| Compound | Space group | Case | Theory | Remark | Result |
|---|---|---|---|---|---|
| SrTiO$_{3}$ (perovskite, 8 f.u. cell, 4 Ba in place of Sr) | - | one quasi-random cell, (110) film at 0% biaxial strain, space group Cc, pseudocubic axes a ≤ b, single domain at 0 K and fixed strain | r2SCAN+rVV10 with PBEsol's Born charges and ε∞ | this method missed its lab check; functionals disagree over twofold along one direction; for one orientation of the dopants; the cell is polar, so this may be a frozen ferroelectric's response; omits the quantum motion that keeps real SrTiO3 non-polar | directionally averaged static relative permittivity ε$_{r}$ 105; static dielectric constant ε$_{s}$ normal to the film plane 81.5; static ε$_{r}$ (E ∥ a) 104; static dielectric tensor component ε$_{bb}$ 104; zero-frequency relative permittivity for E ∥ c 106 |
| rearranged form of hydroxylated tetragonal SrTiO3(001), SrO-ended, with OH that bridge two Sr and lattice OH, after adsorbing 0.8 HF per nm² | - | removal of one surface atom as H2O(g), 1.21 nm² cell | RPBE//r2SCAN+rVV10 | not checked against measurements; a rebuilt layer, which a real surface needn't reach; an upper bound | energy cost of removal at the easiest site found, with any ligands abstracted from the surface 0.50 eV |
| HfSi$_{2}$ | Cmcm | self-supporting film (orientation (110), thickness 1.89 nm), 32-layer slab, Si-terminated on both sides, outermost Si–Si interlayer spacing 0.38 Å before relaxation, transport along [1$\bar{1}$0] at 300 K | PBEsol on rescaled r2SCAN geometries | not checked against measurements | ballistic electrical conductance per unit transverse length 4.53 G₀/nm; ballistic conductance per unit area 0.186 ×10¹⁵ S/m²; ballistic G/A as a fraction of the bulk value 0.721; relative conductivity σ/σ$_{bulk}$ (constant-τ approximation, same τ for both) 0.418 |
| attack of H$_{3}$PO$_{4}$(aq) that breaks the Si–N bond of SiF$_{3}$-N(SiH$_{3}$)$_{2}$ (a cluster representing silicon nitride) | - | with 1 more explicit water and 1 M etchant, adduct-forming associative path | ωB97M-V/SMD//B3LYP-D4 | this method missed its lab check | Gibbs energy ΔG of the post-reactive complex relative to the reactants at infinite separation (25 °C) -18.4 kJ/mol |
| Pt$_{2}$Si | I4/mmm | suspended 0.45 nm diameter [100]-oriented nanowire, 4 atoms per unit cell, composition Pt$_{2}$Si$_{2}$ | PBEsol on rescaled r2SCAN geometries | not checked against measurements | formation energy per atom relative to the bulk compound at 0 K (chemical potential of excess atoms taken from silicon in the diamond structure) 1.327 eV atom⁻¹; nominal-area surface energy γ (0 K, excess atoms at the chemical potential of bulk Si in the diamond structure) 1.55 J/m² |
| amorphous Ga-Zn mixed oxide with a molar Ga-to-Zn ratio of 1:2 | - | Zn atom (bonded to 4 O at 1.90 to 2.08 Å), quenched sample no. 7, free of defects | HSE06 on r2SCAN geometries | such values missed their lab check; a learned potential made the glass; the sign means little, as η is near 1 | nuclear quadrupole coupling constant C_Q of ⁶⁷Zn -16.0 MHz |
| amorphous SiO$_{2}$ surface with an OH density of 4.1 nm⁻² | - | etch step (*O)SiF3 + HF(g) + NH3(g) → *OH + NH3(g) + SiF4(g) (HF breaking the last Si-O back bond, with NH3 as the proton's relay; once the site has reacted with 1 HF), four-coordinate silicon site, initial bond distances 1.56, 1.57 and 1.57 Å to fluorine and 1.59 Å to oxygen, 1.45 nm² cell | rev-vdW-DF2//r2SCAN+rVV10 | not checked against measurements; one patch of a glass that a learned potential made; one site of one small amorphous model; the surface is metastable, as it has a lower form | ΔE$_{r}$ from isolated reactants to desorbed products -0.05 eV; ΔE (separated reactants → separated products, best site) -0.23 eV |
| rock-salt MgO | - | Tc incorporated on the Mg sublattice, N↑ − N↓ equivalent to 3 μB at q = +2 and 2 μB at q = +1 | HSE | - | E(2+/+) - E$_{VBM}$ 2.93 eV; E$_{CBM}$ - E(2+/+) 3.61 eV |
| gaseous RuH(iPr-amd)(CO)2 | - | name: dicarbonyl(N,N'-diisopropylacetamidinato)hydridoruthenium | binary-encounter-Bethe (BEB) theory on G0W0 levels//ωB97X-D3(BJ) | not checked against measurements | peak value of the total electron ionisation cross-section Q$_{ion}$ 40.2 Å²; energy of the electron-impact ionisation cross-section maximum 76 eV |
| Zn-site-doped ZnO (P63mc, [P]/([P]+[Zn]) = 2.78%, N_P = 1.2×10²¹ cm⁻³) | - | dopants neutral and periodically arranged, cell fixed at undoped r2SCAN, Wyckoff site symmetry m, no SOC | r²SCAN | not checked against measurements; another form is close in energy, and other methods may prefer it | height of the Fermi level above the conduction band bottom in the undoped crystal with the same free-electron density and a uniform neutralising background 1.222 eV |
| (10$\bar{1}$5)/(10$\bar{1}$5) symmetric tilt interface with common [1$\bar{2}$10] axis between two grains of hcp Ti | - | - | r²SCAN | not checked against measurements; r2SCAN puts another bulk phase lower; the work of separation may be too high; may not be converged | work of separation 3.39 J/m² |
| rutile GeO$_{2}$ | P4$_{2}$/mnm | Al–Al defect pair (Al$_{\mathrm{Ge}}$–Al$_{\mathrm{Ge}}$), lowest formation energy configuration for each q | DD-r2SCAN | not checked against measurements | E(0/-) - E$_{VBM}$ 0.89 eV; pressure coefficient of the energy separation from the VBM up to the (0/-1) level -6 meV/GPa; pressure derivative of the (0/-1) level depth below the conduction-band minimum 59 meV/GPa |
| wurtzite AlN | - | Mo incorporated on the Al sublattice, charge +2, spin 1/2, about Cs symmetry, nucleus: N with 1 Mo at 1.88 Å and 3 Al at 1.95 to 2.01 Å, 1.88 Å from the atom with the most spin | r2SCAN on HSE06 geometries | in a test radical the isotropic part was over 25% off the all-electron value | ¹⁴N isotropic hyperfine coupling constant -1.28 MHz; dipolar hyperfine coupling T of ¹⁴N (A∥ = A$_{iso}$ + 2T) 1.71 MHz |
| Li/Ti co-doped rocksalt GaN with 4.17% Li and 8.33% Ti on the cation sites | - | zero stress, one Ga$_{42}$Ti$_{4}$Li$_{2}$N$_{48}$ special quasirandom structure (SQS) | r2SCAN+rVV10 | - | Ga effective coordination number 5.9; mean bond length at Ga sites 2.101 Å; Li effective coordination number 6.0; mean bond length at Li sites 2.212 Å; Ti effective coordination number 5.8; mean bond length at Ti sites 2.076 Å |
| O at the Σ5 (310)[001] symmetric tilt grain boundary in bcc W | - | interstitial, 3.15 solute atoms/nm² | PBEsol + SOC + Landauer transport | the same calculation in r2SCAN missed its lab check on pure metals' clean boundaries; the solute changed the boundary's structure; may not be converged | solute-induced increase in specific grain boundary resistance 0.37 fΩ m²; RA 1.61 fΩ m²; mean electron reflection probability 56.5 %; Landauer conductance per unit area 0.3507 ×10¹⁵ S/m² |
| GaAs | F$\bar{4}$3m | Si_Ga substitutional defect in the Ga core of a pure-edge Lomer dislocation, Burgers vector 1/2⟨110⟩, line along ⟨110⟩, glide plane (001), core structure: 5/7 ring, one defect per 16.0 Å of line | r²SCAN | the crystal between the cell's cores is strongly sheared | distance between silicon and its closest atom in the bulk, charge +1 2.40 Å; Löwdin charge of Si in the bulk, charge state +1 0.38 e |
| Zn-site-doped ZnO (P63mc, [As]/([As]+[Zn]) = 6.25%, N_As = 2.6×10²¹ cm⁻³) | - | dopants neutral and periodically arranged, cell fixed at undoped r2SCAN, Wyckoff site symmetry m, no SOC | HSE06 on r2SCAN geometries | not checked against measurements | calculated VBM-referenced mean energy of the in-gap impurity band (IB) 0.06 eV; calculated bottom of the impurity band in the band gap, measured from the valence band maximum -0.01 eV; calculated upper limit of the impurity-induced band of gap states above the valence band maximum (VBM) 0.11 eV; proportion of in-gap impurity band states occupied by electrons 100 %; dopant (As) contribution to the in-gap defect band 16 %; weight of the in-gap impurity band on the neighbors of As 53 % |
| BaZrO$_{3}$ (perovskite, 8 f.u. cell, 1 Ce in place of Zr) | - | T = 0 K, single domain, constant-strain conditions, stress-free R$\bar{3}$ geometry, pseudo-cubic c ≥ b ≥ a | GGA-PBEsol | the same calculation in r2SCAN+rVV10 missed its lab check | lowest principal static k-value 49.8; intermediate principal static dielectric constant 49.8; maximum principal static relative permittivity 72.0 |
| monoclinic ZrO$_{2}$ | P2$_{1}$/c | C incorporated on the O sublattice, 3-fold Zr-coordinated O site, mean distance 2.09 Å, total magnetic moment 0 μB for q = +6 and 1 μB for q = +5 | HSE | it has rearranged away from the named sites; one charge is never the lowest (negative U); an unsure charge correction; such values missed their lab check | emission FWHM at 0 K for electron capture in charge state +6 0.43 eV |
| 4H-SiC | - | P–C defect pair (P$_{\mathrm{C}}$–C$_{\mathrm{i}}$), quasi-cubic (k) C site, total magnetic moment 0 μB for q = +3 and 1 μB for q = +2, metastable configuration for q = +3 | HSE | it has rearranged away from the named sites; the pair isn't bound at some charges; such values missed their lab check | ΔE$_{rel}$ at q = +3, initial geometry q = +2 0.70 eV; ΔE$_{rel}$ at q = +2, initial geometry q = +3 0.80 eV |
| interstitial H in amorphous In-Zn oxide (In:Zn = 2:1) | - | mean over samples | HSE06 + transition-state theory with r2SCAN prefactors | a learned potential made the glass; the activation energy is too high, to judge by measurements | log D (base 10, D in cm²/s) for the +1 charge state at 100 °C -18.1; log D (base 10, D in cm²/s) for the +1 charge state at 200 °C -14.6; log D (base 10, D in cm²/s) for the +1 charge state at 300 °C -12.3 |
| aqueous cleavage of the Sn-O bond of Sn(OH)3-OIn(OH)2(H2O) (a cluster model of an oxide of In, Ga, Zn or Sn, such as IGZO or ITO) by F⁻ | - | microsolvated by 3 extra waters, 1 mol/L etchant, metal binds the entering ligand first | ωB97M-V/SMD//B3LYP-D4 | this method missed its lab check; the metal has fewer neighbors than in many solids, so may react far more easily than its film; the metal may hold too few waters; ωB97M-V's barriers on metals are below measured ones; forms with a further bridge, which can be much lower, were left out | gas-phase electronic component of the free-energy barrier at 25 °C -6.5 kJ/mol; solvation part of ΔG$_{act}$ (continuum model, T = 25 °C) 51.3 kJ/mol; zero-point correction to the Gibbs free energy barrier at 25 °C 5.9 kJ/mol; thermal enthalpy term ΔH‡_therm of the Gibbs energy of activation at 25 °C -5.9 kJ/mol; activation entropy term −TΔS‡ at 25 °C 12.2 kJ/mol |
| SiO$_{2}$ film on the Si(001) substrate in model 3 | - | Si atom (bonded to 3 O at 1.63 to 1.64 Å and 1 Si at 2.32 Å; bonded to the added O; 0.3 Å into the Si from the interface) at a regular Si-Si bond with added O (charge 0; 1.5 Å into the Si from the interface) in a stack | r2SCAN ΔSCF on HSE06 geometries | atoms' shifts narrowly missed their lab check; one small model of the interface; the frozen core made Si's shifts 12% too large in test molecules | Si 2p binding energy shift with respect to the average in the interior of defect-free silicon 2.72 eV |
| amorphous In-Ga mixed oxide with a molar In-to-Ga ratio of 1:2 | - | O atom (neighbours Ga at 1.87 Å (which has 4 O), In at 2.11 Å (5 O), In at 2.19 Å (6 O); 2.53 Å from the defect) at an O vacancy (charge +2; the missing O was bonded to 3 Ga; nearest metals Ga at 1.9 Å, Ga at 2.2 Å, Ga at 2.6 Å, In at 2.8 Å and Ga at 3.1 Å), 1 eV broadening, energies calibrated against the measured ZnO peak | r2SCAN with a full core hole | not checked against measurements; a learned potential made the glass; includes a lasting rearrangement of the glass | oxygen K-edge photoabsorption cross section at peak 1 of 3 0.93 Mb; maximum cross-section σ$_{max}$ of O K-edge absorption peak 2 of 3 1.04 Mb; oxygen K-edge X-ray absorption cross section at peak 3 of 3 0.30 Mb |